1. VZnGa<sub>2</sub> (space group #123): r²SCAN+SOC magnetic moment per atom 0.29 μ_B/atom
2. RbCaSbCl<sub>6</sub> (space group #149): optB86b-vdW average volume per atom 32.3 A^3/atom
3. Sm3CoSn (space group Pm-3m), on the lattice of La3CoSn: PBEsol+SOC (remark: doubtful) magnetic moment per atom 3.35 μ_B/atom
4. Rb2NaBeF6 (space group Fm-3m): PET-MAD-S 1.6 (machine-learned potential) average volume per atom 13.5 A^3/atom
5. Sr<sub>2</sub>GeO<sub>4</sub> (space group #11): r²SCAN+D3(BJ) average volume per atom 15.5 A^3/atom
6. ZrAuAl (space group #194): BEEF-vdW elastic constant C<sub>33</sub> 118.1 GPa, elastic constant C<sub>44</sub> 50.95 GPa, ν (Hill average) 0.320, longitudinal wave velocity of the polycrystalline aggregate 4.427 km/s, polycrystalline shear wave velocity 2.278 km/s, Debye temperature (elastic) 286.2 K
7. NiGaAl (space group F-43m), on the lattice of CuGaAl: SevenNet-0 (machine-learned potential) (remark: without LO-TO splitting) highest optical phonon frequency at Γ 199 1/cm
8. Ba<sub>2</sub>SrIn (space group #99): PET-OMAD-S (machine-learned potential) softest optical mode frequency at q = 0 (negative if unstable) 39.45 1/cm
9. Sr<sub>3</sub>Ag<sub>2</sub>Mg<sub>2</sub>P<sub>4</sub> (space group #164), +2% biaxial strain in (10-10), no Poisson relaxation: GGA-PBEsol E<sub>strain</sub> 7.623 meV atom⁻¹, avg. in-plane stress (+ = tension) 2.572 GPa
10. MgHg<sub>2</sub>BeTe<sub>4</sub> (space group #115): HSE06 calculated bandgap 1.41 eV
11. B<sub>4</sub>Al<sub>2</sub>PSb<sub>5</sub> (space group #156): PET-OMat-S (machine-learned potential) bulk modulus B 80 GPa
12. RbMgBiBr6 (space group P312): HSE06 calculated E<sub>g</sub>^dir 4.418 eV
13. HfTaMo<sub>2</sub>C<sub>4</sub> (space group #65): r²SCAN heat of formation -0.42 eV/atom
14. TaW<sub>2</sub>MoCo<sub>2</sub> (space group #42): GGA-PBEsol calculated bandgap 0.00 eV
15. In<sub>2</sub>Se (space group #164), -1.5% (11-20) biaxial strain: LDA N(E) within ~0.2 eV of E<sub>F</sub> 0.300 states/eV per atom, mean Fermi velocity ⟨v<sub>F</sub>⟩ 8.951 10⁵ m/s, E<sub>strain</sub> 3.110 meV atom⁻¹, avg. in-plane stress (+ = tension) -1.347 GPa
16. SrAu4Ag (space group F-43m): BLYP (remark: doubtful) N(E) within ~0.2 eV of E<sub>F</sub> 0.414 states/eV per atom
17. Hf<sub>2</sub>TaRu (space group #123): HSE06 N(E) within ~0.2 eV of E<sub>F</sub> 0.701 states/eV per atom, mean Fermi velocity ⟨v<sub>F</sub>⟩ 5.176 10⁵ m/s
18. V<sub>4</sub>Ni (space group #12): GGA-PBEsol softest optical mode frequency at q = 0 (negative if unstable) 130.9 1/cm
19. CuInTe2 (space group I-42d), -1.5% biaxial strain in the (110) plane: PBEsol+D3 E<sub>strain</sub> 3.926 meV atom⁻¹, avg. in-plane stress (+ = tension) -1.420 GPa
20. BaYZn<sub>2</sub>Ge<sub>2</sub> (space group #164): HSE06 calculated bandgap 0.00 eV
21. WMo<sub>2</sub>S<sub>5</sub>Te (space group #156), +0.5% (0001) biaxial strain: GFN1-xTB (tight binding) (remark: doubtful: it relaxed to a cell whose proportions differ from the given one's by over 8%) average volume per atom 17.5 A^3/atom
22. Ca<sub>6</sub>MgCd<sub>3</sub>Al<sub>2</sub> (space group #107): SOGGA heat of formation -0.23 eV/atom
23. HfNiAs (space group P63/mmc): r²SCAN calculated bandgap 0.00 eV
24. SrMg3Cu2 (space group P6/mmm): OFR2 average volume per atom 21.6 A^3/atom